Q: What does HSE06 ΔSCF on r²SCAN+rVV10 geometries give for an O atom (bonded to C, and to 2 Hf of the surface) of intact adsorbed HCOOH on amorphous HfO2 with 6.7 F per nm² (coverage 0.84 per nm²) (remark: not checked against measurements; one small patch, and a learned potential made the glass; the surface is metastable, as it has a lower form; at best metastable, as a reacted form is lower; a bond of the surface opens)?
A: The O 1s core-level shift (CLS) from the line of O bound to C in gas-phase HCOOH is 0.18 eV.

Task: estimate the rev-vdW-DF2 result for CO on Al/Co-terminated CoAl(110) with 13.2 preadsorbed Al atoms/nm² (lateral cell area: 0.91 nm²).
Answer: shortest C–Al bond length between adsorbate and surface 2.00 Å, shortest O–Al bond length between adsorbate and surface 1.94 Å and d(C–O) in the adsorbate 1.45 Å

Task: estimate the r²SCAN+rVV10 result for Zn-doped antipolar orthorhombic Pbca Hf0.5Zr0.5O2 with 3.12% Zn on the cation sites and 1.56% charge-compensating O vacancies on the O sites (epitaxially strained to the (111) plane of the polar phase at -2% biaxial strain, in its own lowest-energy orientation, single Zr16Hf15ZnO63 SQS) (remark: not checked against measurements).
Answer: smallest pseudocubic lattice constant 4.985 Å, intermediate pseudocubic lattice parameter 5.045 Å and longest pseudocubic lattice parameter 5.201 Å

Task: estimate the rev-vdW-DF2 result for the reaction CoCl2* + H* → CoCl* + HCl* on Co/Si-terminated CoSi(100) precovered with 15.4 H per nm² (1.17 nm² cell) (remark: this method missed its lab check on clean surfaces' barriers; no saddle, and the path may rise further).
Answer: barrier along the proposed path, relative to the separately adsorbed reactants 1.44 eV

Task: estimate the r²SCAN+rVV10 result for the reaction Si-Si + NH3 → Si-NH2 + H-Si of one molecule with one Si-Si bond in amorphous silicon nitride with excess silicon and 13 at.% incorporated H (SiN:H, simulated as Si52N56H16) (avg. over 3 typical bond sites) (remark: barely checked against measurements; the glass is a bond-switching model; probably about 0.2 eV too low, to judge by coupled cluster on molecules; many such bonds gave no path; at some sites a higher saddle may lie on the way; at some sites it includes the molecule's move from another atom, where it may react more easily).
Answer: energy barrier relative to the most stable pre-reaction complex at the bond 2.02 eV

Q: What does PBEsol at r²SCAN's lattice give for the complex formed by a N-on-O substitution and a missing Al atom (NO–VAl) in rhombohedral LAO (C1 geometry, q = +2)?
A: The average N–O bond length over 2 bonds to the defect N is 1.273 Å.

Q: What does PW6B95-D3(BJ)//ωB97X-D3(BJ) give for the gas-phase silylation reaction SiH2I2 + Si2Cl6 → SiHI2SiCl3 + SiHCl3 (remark: not checked against measurements)?
A: The ΔH‡ (298 K, singlet path, vs. separated reactants) is 241.3 kJ mol⁻¹.

Task: estimate the rev-vdW-DF2 result for the band of the Si-H stretch of SiH bonded to three Si (2 modes per cell) at the reacting site before the step Br* + H* → HBr(g) (at two bonded surface atoms (Ge-Br and Ge-H)) on otherwise H-covered Si(110) (1.3 nm² cell).
Answer: ⟨d⟩ of the stretching bonds 1.502 Å

Q: What does r2SCAN meta-GGA give for C on As's site next to a vacancy of As in zinc-blende GaAs [F-43m] (net spin 0 μB at charge +2 and 1 μB at charge +1) (remark: one charge is never the lowest (negative U))?
A: The mass-weighted lattice relaxation ΔQ between the +2 and +1 charge states is 5.27 amu^½ Å and the maximum ionic displacement between the +2 and +1 charge states is 0.50 Å.

Q: What does ωB97M-V/SMD//B3LYP-D4 with no outer waters give for [Mo(C4H4O6)(H2O)3]⁺ dissolved in water (octahedral, quartet, ligand bound by 1 alcohol OH and 2 carboxyl O, protonated at alcohol O and coordinated alcohol O; ligand, in any protonation state: L-tartrate)?
A: The Mo–O(carboxyl) Wiberg bond index is 0.48, the Wiberg index for Mo bonding to the coordinated alcohol OH of the ligand is 0.35, the smallest WBI between Mo and a coordinated water molecule is 0.32 and the largest Mo–O(water) Wiberg bond index is 0.36.

Task: estimate the HSE06 hybrid DFT result for a Zr atom (bonded to 5 O at 1.94 to 2.24 Å and 1 Si at 2.88 Å; 2.0 Å from the defect's centre; 1.3 Å into the amorphous ZrO2 from the interface) at an O vacancy (charge 0; 0.3 Å into the amorphous ZrO2 from the interface) in a stack of a-ZrO2-coated a-SiO2 (remark: one small model of the interface).
Answer: IAO-derived net atomic charge q(Zr) in the ground state 1.47 e

Q: What does RPBE give for B solute at the Σ9 (114)[1-10] STGB in fcc Rh (0.82 solute atoms/nm²) (remark: the same calculation in r2SCAN missed its lab check)?
A: The E_seg at the most stable site (reference: most stable site in bulk Rh, negative = bound) is -0.53 eV.

Task: estimate the rev-vdW-DF2//r²SCAN+rVV10 result for the reaction O-H* + SiH(NMe2)3 → O-SiH(NMe2)2* + HNMe2 (first ligand exchange) on hydroxylated wurtzite ZnO(0001) with 5.6 bridging OH/nm² (lateral cell area of 1.08 nm²) (remark: r2SCAN+rVV10 missed its lab check on barriers; a higher saddle may lie on the way; a more strongly bound state lies off this path; the path ends above the lowest product, and the step's own rise may be far lower; the polar slab has an unscreened field).
Answer: overall reaction barrier, maximum energy rise from any state to a subsequent state, including product desorption 0.88 eV

Q: What does ωB97X-D3(BJ) give for the gas-phase protolysis Ru(Me-amd)2(CO)2 + CH3CH(CH3)OH → Ru(CH3CH(CH3)O)(Me-amd)(CO)2 + HMe-amd (HMe-amd: N,N'-dimethylacetamidine, Me-amd: N,N'-dimethylacetamidinate)?
A: The first reactant's reacting Ru–N bond length is 2.09 Å, the Mayer bond order of the reacting Ru-N bond in the first reactant is 1.02, the q(Ru) (Hirshfeld, reactant 1) is 0.42 e, the H–O bond length (reacting bond, second reactant) is 0.96 Å and the MBO of the reacting H–O bond in reactant 2 is 0.98.

Task: estimate the RPBE-D3//r²SCAN+rVV10 result for MeOH adsorbed on bare anatase TiO2(001) (adsorbed without dissociation, 0.78/nm²) (remark: the real surface's reconstruction is left out; the surface is metastable, as it has a lower form; at best metastable, as a reacted form is lower in r2SCAN+rVV10).
Answer: adsorption energy (negative if bound) -0.82 eV

Q: What does r2SCAN meta-GGA give for MoSi2 (C11b) (211) twin boundary with W on Mo sites (one solute per 0.85 nm² of boundary area) (remark: not checked against measurements)?
A: The minimum segregation energy over all sites, relative to a substitutional site in bulk MoSi2 (negative if bound) is 0.00 eV.